compound & space group & system & functional & remark & result \\
\hline
CeLaSb$_{2}$Te$_{2}$ & P4mm & - & PBEsol & - & length of lattice vector a 4.339 Å; c 9.253 Å \\
B20 cobalt monosilicide(001) surface & P2$_{1}$3 & 8.8 Å film & WC & doubtful: it includes the strain energy of another functional's geometry & surface energy 2.35 J m⁻² \\
BaSrF$_{2}$Cl$_{2}$(110) surface & Imma & 4.3 Å film & HSE06@PBE & - & calculated minimum direct band gap 6.868 eV \\
Mg$_{2}$ZnO$_{3}$ & P2$_{1}$/m & neutral V$_{\mathrm{O}}$ center (next to 5 Mg and 1 Zn), 24-atom cell, from the pure elements & revTPSS & doubtful: it includes the strain energy of another functional's geometry & defect formation energy 6.01 eV \\
ordered Hf$_{0.5}$Zr$_{0.5}$Au$_{2}$ & C2/m & - & PET-OMAD-S (machine-learned potential) & - & lowest Γ-point phonon frequency excluding acoustic modes (imaginary reported as negative) 75.68 cm-1 \\
GaAl$_{2}$PAs$_{2}$(010) surface & Imm2 & 12.0 Å film & SCAN & - & electron affinity 4.10 eV \\
ordered MoSe$_{0.5}$Te$_{1.5}$ & P-6m2 & As$_{\mathrm{Se}}$ center, 1 in 6 & rev-vdW-DF2 & - & substitution energy 1.06 eV \\
RbLuOS & R3m & (11-20) surface, 7.4 Å film & HSE06@PBE & - & electron affinity 1.62 eV \\